DFT results

interstitial H near the interface of amorphous HfO2 on amorphous In2O3, 3.2 Å into the amorphous In2O3 from interface 1, bonded to 1 O at charge +1, bonded to 1 In at charge -1; HISS (remark: one site in one model; includes a wider rearrangement of the stack; not converged with the cell's size; the same calculation in HSE06 missed its lab check); effective correlation energy U (negative for negative-U behavior), charge state 0: -6.58 eV